DFT results

At the PBE+D3(BJ) level, Hf2Se3S (P-3m1) shows a bulk modulus of 37 GPa. According to PET-OMAD-S (machine-learned potential), AuCuSb2 (P-3m1) has a bulk modulus of 91 GPa.